At the r²SCAN+rVV10 level, single-layer CuInP<sub>2</sub>Se<sub>6</sub> with the CuInP<sub>2</sub>S<sub>6</sub> structure (at +1% biaxial strain, uniform polarization reversal at fixed lattice, starting with the dipole pointing up, s is the path length over all atoms) (remark: not checked against measurements) shows a z<sub>cation</sub> − z<sub>mid</sub> at s = 0.24 Å of 1.08 Å, a z<sub>cation</sub> − z<sub>mid</sub> at s = 0.48 Å of 0.86 Å, a z<sub>cation</sub> − z<sub>mid</sub> at s = 0.73 Å of 0.64 Å, a z<sub>cation</sub> − z<sub>mid</sub> at s = 1.01 Å of 0.39 Å, a z<sub>cation</sub> − z<sub>mid</sub> at s = 1.25 Å of 0.19 Å and a z<sub>cation</sub> − z<sub>mid</sub> at s = 1.51 Å of 0.00 Å.